First-principles data

SiCH3(ads) → CH3(ads) + Si(ads) on Mo(110) at a C precoverage of 12.5 nm⁻², 1.12 nm² cell; RPBE//rev-vdW-DF2 (remark: the layer has a lower arrangement that the search missed; the barrier may be too high, as the path starts above the reactants' lowest state; the surface itself rearranges; counts from the reactant's rearranged layer; the top may be too high, as its layer is in a higher form than the reactant's; may include a further rebuilding of the surface; the barrier may be too low, as DFT didn't follow the whole path); change in transition-state energy from the clean surface, with both energies relative to the gas: 0.56 eV
reaction Rh(acac)(cod)* → Rh(cyclo[CH2CH2CHCHCH2CHCHCH])(acac)* + H* on Rh(111) precovered with 10.2 Si per nm², 1.57 nm² cell, acac: acetylacetonate, cod: 1,5-cyclooctadiene; rev-vdW-DF2 (remark: this method missed its lab check on clean surfaces' barriers; the barrier may be far too high, as the path may not begin at the reactant's lowest pose; the surface itself rearranges; only an estimate, as no saddle converged; it binds differently on the clean surface); change in transition-state energy from the clean surface, with both energies relative to the gas: -0.40 eV
reaction NH3* → NH2* + H* on Ru(0001) precovered with 1.3 dmbd per nm², 1.59 nm² cell, dmbd: 2,3-dimethylbutadiene; optB88-vdW//rev-vdW-DF2 (remark: the same calculation in rev-vdW-DF2 missed its lab check on clean surfaces' barriers; the clean surface's cell may differ in width); change in transition-state energy from the clean surface, with both energies relative to the gas: 0.13 eV
the reaction Ir(MeCp)(cod)* → Ir(cyclo[C(CH2)CHCHCHCH])(cod)* + H* on Ir(111) precovered with 1.2 (MeCp) per nm², 1.61 nm² cell, cod: 1,5-cyclooctadiene; rev-vdW-DF2 (remark: this method missed its lab check on clean surfaces' barriers; it binds differently on the clean surface); change in transition-state energy from the clean surface, with both energies relative to the gas: 0.40 eV